Calculated properties

When Lu2Hf3 [Cmcm] is calculated with r²SCAN, the electrical resistivity of a square nanowire 8 nm wide at 300 K (r2SCAN) is 100.4 μΩ-cm.